Relaxed structures from a DFT study of NF3 adsorbed on bare β-Si3N4(0001)

They can include metastable forms and reference structures, such as a clean host or a free molecule. Learned potentials proposed many of the starting structures, and made any amorphous part.

A slab (F3H18N61Si45), relaxed in r2SCAN+rVV10 with the first 60 atoms held:
127
Lattice="13.1581 0 0 -6.5791 11.3953 0 0 0 24" pbc="T T F"
H 10.907 0.976 5
H 6.859 1.361 5
H 1.971 1.461 5
H 4.328 4.775 5
H 0.28 5.159 5
H 8.55 5.26 5
H -2.251 8.573 5
H 6.859 8.957 5
H 1.971 9.058 5
H 4.546 1.866 5.36
H -0.657 2.727 5.36
H 9.268 3.005 5.359
H -2.033 5.664 5.36
H 5.922 6.525 5.36
H 2.689 6.803 5.359
H 4.546 9.463 5.36
H -0.657 10.323 5.36
H -3.89 10.602 5.359
N 8.772 0 6.197
Si 10.487 0.212 6.197
Si 7.731 1.379 6.197
Si 1.52 2.207 6.197
N -0.203 2.392 6.197
N 4.609 2.426 6.197
N 8.752 2.779 6.197
N 2.193 3.798 6.197
Si 3.908 4.011 6.197
Si 1.152 5.177 6.197
Si 8.099 6.006 6.197
N -1.97 6.225 6.197
N 6.376 6.191 6.197
N 2.173 6.577 6.197
N -4.386 7.597 6.197
Si -2.672 7.809 6.197
Si 7.731 8.975 6.197
Si 1.52 9.804 6.197
N -0.203 9.989 6.197
N 4.609 10.023 6.197
N -4.406 10.375 6.197
N 4.386 0 7.649
N 10.985 1.02 7.649
N 1.97 1.372 7.649
N 6.782 1.406 7.649
Si 5.059 1.591 7.649
Si -1.152 2.42 7.649
Si 9.251 3.586 7.649
N -2.193 3.799 7.649
N 4.406 4.818 7.649
N 0.203 5.205 7.649
N 8.549 5.171 7.649
Si -1.52 5.389 7.649
Si 5.427 6.218 7.649
Si 2.672 7.384 7.649
N 4.386 7.597 7.649
N -2.173 8.617 7.649
N 1.97 8.969 7.649
N 6.782 9.003 7.649
Si 5.059 9.188 7.649
Si -1.152 10.017 7.649
Si -3.908 11.183 7.649
Si 10.547 0.201 9.107
Si 7.768 1.397 9.11
Si 1.502 2.191 9.123
N -0.214 2.374 9.088
N 4.622 2.413 9.134
N 8.746 2.801 9.097
Si 1.153 5.21 9.055
Si 8.079 6.002 9.075
N -2.001 6.229 9.065
N 6.358 6.167 9.095
N 2.176 6.59 9.072
N 8.756 7.603 9.13
Si -2.684 7.795 9.062
Si 7.727 8.994 9.078
Si 1.51 9.772 9.103
N -0.221 9.96 9.117
N 4.645 9.999 9.124
N -4.412 10.392 9.094
N 2.191 3.804 9.194
Si 3.92 4.03 9.159
N 2.221 11.376 9.182
Si 5.156 1.417 10.415
N 0.115 5.223 10.393
N 10.928 3.825 10.537
N 8.6 5.208 10.524
N -2.237 8.599 10.539
N 6.788 8.911 10.54
N 11.048 1.058 10.594
N 1.978 1.353 10.588
N 6.821 1.374 10.592
Si -1.127 2.544 10.586
Si 9.236 3.569 10.633
N 4.424 4.803 10.628
Si -1.579 5.411 10.565
Si 5.469 6.215 10.618
Si 2.634 7.279 10.611
N 4.347 7.548 10.643
N 1.976 8.918 10.589
Si -1.14 9.936 10.649
Si -3.939 11.143 10.622
N -2.194 11.347 10.609
Si 5.051 9.146 10.653
Si 0.998 4.597 11.686
N 0.025 2.968 11.816
N 2.172 6.067 11.799
Si 7.973 6.104 11.812
Si -2.691 7.566 11.811
Si 7.937 8.969 11.794
Si 1.362 9.954 11.808
Si 3.877 11.378 11.787
Si 1.51 2.167 12.042
N 8.763 2.81 12.01
N -1.948 6.167 12.022
N 6.404 6.302 12.002
N -0.226 9.937 12.043
N 4.634 9.986 12.037
N -4.328 10.277 11.992
Si 7.84 1.485 12.073
Si 3.431 4.914 12.058
N 4.667 2.139 12.193
N 2.223 11.38 12.206
N 2.327 3.649 12.279
N -4.351 7.55 12.283
F 1.67 1.241 13.303
F 6.882 1.362 13.331
N 4.51 2.185 13.276
F 4.331 5.068 13.339
